DFT results

* Rb$_{4}$Th$_{2}$P$_{6}$Se$_{18}$ (space group #2), F dopant on a Se site, site 2i at 0.27 0.03 0.98: r²SCAN+rVV10 with HSE06 band edges (+/-) CTL above the VBM 1.31 eV, (+/-) CTL below the CBM 1.02 eV
* Zn$_{8}$Se$_{7}$S (space group #216), vacant Se site, site 4a at 0 0 0: HSE06 (remark: further charges may be stable) (2+/0) CTL above the VBM 1.44 eV, (2+/0) CTL below the CBM 1.02 eV
* CaMgAsO$_{4}$F (space group #15), vacant As site: r²SCAN with HSE06 band edges (3-/4-) CTL above the VBM 5.17 eV, (3-/4-) CTL below the CBM 1.14 eV, (4-/5-) CTL above the VBM 5.64 eV, (4-/5-) CTL below the CBM 0.67 eV
* monoclinic Ga$_{2}$Se$_{3}$, H in an interstitial position: r²SCAN with HSE06 band edges (+/-) CTL above the VBM 1.50 eV, (+/-) CTL below the CBM 0.60 eV